With LAK on r2SCAN geometries, we obtain for an O atom (bonded to 1 In, 1 Ga and 1 Zn; 2.67 Å from the defect) at an O vacancy (charge +2; the missing O was bonded to 1 Ga and 2 Zn; nearest metals Zn at 2.2 Å, Ga at 2.5 Å, Zn at 2.8 Å, Ga at 3.1 Å and Ga at 3.5 Å) in amorphous InGaZnO4 (a-InGaZnO4) (remark: such values missed their lab check; a learned potential made the glass) a ¹⁷O quadrupolar coupling constant C_Q of 4.62 MHz.